Computed values

Calculations on the (001) surface of CuAl5 [P2/m] (13.3 Å film) with PET-MAD-S 1.6 (machine-learned potential) yield a surface energy γ of 0.98 J m-2. When Zr (α (hcp), P63/mmc) is measured, the mean surface energy is 1.9 J/m². Calculations on the (0001) surface of ω-Zr [P6/mmm] (5.2 Å film) with PET-MAD-S 1.6 (machine-learned potential) yield a surface energy γ of 2.34 J m-2. With DFT-PBE, we obtain for a MnP-type NiSi(100) slab (10.4-Å-thick slab) a surface energy γ of 2.09 J m-2. Calculations on an orthorhombic PdNiGe2(100) slab [Pmn21] (7.0-Å-thick slab) with DFT-PBEsol yield a surface energy γ of 1.47 J m-2. Calculations on an orthorhombic TiTaGe2Si2(110) slab [F222] (8.4-Å-thick slab) with DFT-r2SCAN (remark: doubtful: it includes the strain energy of another functional's geometry) yield a surface energy γ of 2.17 J m-2. Calculations on the (010) surface of CoWP [Pnma] (3.7 Å film) with rev-vdW-DF2 (remark: doubtful: it includes the strain energy of another functional's geometry) yield a surface energy γ of 2.61 J m-2. Calculations on an orthorhombic PtNi5(110) slab [Pmmm] (6.3-Å-thick slab) with EAM (force field) yield a surface energy γ of 2.06 J m-2. With RPBE, we obtain for a rhombohedral In2O3(0001) slab (12.3-Å-thick slab) (remark: doubtful: it includes the strain energy of another functional's geometry) a surface energy γ of 1.08 J m-2. Calculations on a trigonal Ga2NAs(11-20) slab [P3m1] (3.6-Å-thick slab) with PET-OMAD-S (machine-learned potential) yield a surface energy γ of 0.16 J m-2. Calculations on a trigonal ordered Hg0.5Zn0.5Se0.5Te0.5(11-20) slab [P3m1] (6.5-Å-thick slab) with DFT-PBEsol yield a surface energy γ of 0.24 J m-2. With DFT (LDA), we obtain for the (010) surface of TaGeSi [Fdd2] (4.4 Å film) a surface energy γ of 2.06 J m-2. With DFT (LDA), we obtain for an orthorhombic ordered Ga0.5Al0.5(100) slab [Aem2] (9.1-Å-thick slab) a surface energy γ of 0.92 J m-2. With DFT-r2SCAN, we obtain for a tetragonal ordered Zr0.5Ti0.5N(110) slab [P4/mmm] (4.4-Å-thick slab) (remark: doubtful: it includes the strain energy of another functional's geometry) a surface energy γ of 1.50 J m-2. With PET-OMAD-S (machine-learned potential), we obtain for the (111) surface of Rb2SbCl6 [Fm-3m] (11.7 Å film) a surface energy γ of 0.05 J m-2. With optB88-vdW, we obtain for an orthorhombic CoPd(100) slab [Pmmn] (4.0-Å-thick slab) (remark: doubtful: it includes the strain energy of another functional's geometry) a surface energy γ of 2.14 J m-2. Calculations on an orthorhombic ordered TaGe0.5Si1.5(010) slab [Amm2] (9.3-Å-thick slab) with PET-OMat-S (machine-learned potential) yield a surface energy γ of 1.78 J m-2. Calculations on a rhombohedral ordered Ge0.5Sn0.5S0.5Se0.5(11-20) slab [R3m] (4.0-Å-thick slab) with DFT-PBEsol yield a surface energy γ of 0.22 J m-2. With DFT-PBEsol, we obtain for an orthorhombic ZrSiN2F2(010) slab [Fdd2] (4.9-Å-thick slab) a surface energy γ of 1.00 J m-2. Calculations on the (11-20) surface of α-MoB2 [P6/mmm] (4.5 Å film) with rev-vdW-DF2 (remark: doubtful: it includes the strain energy of another functional's geometry) yield a surface energy γ of 2.64 J m-2. Calculations on a rhombohedral ordered AlAs0.5Sb0.5(11-20) slab [R3m] (10.6-Å-thick slab) with DFT-PBE yield a surface energy γ of 0.56 J m-2. With DFT-PBE, we obtain for an orthorhombic MgZn2O3(110) slab [Cmc21] (9.7-Å-thick slab) a surface energy γ of 1.04 J m-2. Calculations on a tetragonal YNi2B2C(100) slab [I4/mmm] (7.1-Å-thick slab) with DFT (LDA) yield a surface energy γ of 2.67 J m-2. With DFT-PBEsol, we obtain for the (100) surface of rutile CrO2 [P42/mnm] (11.0 Å film) a surface energy γ of 1.13 J m-2. In experiments on the (110) surface of InP (F-43m), the surface energy is 0.86 J/m² ((110) face, fracture surface energy). With DFT-PBE, we obtain for a zinc-blende InP(110) slab (16.8-Å-thick slab) a surface energy γ of 0.58 J m-2.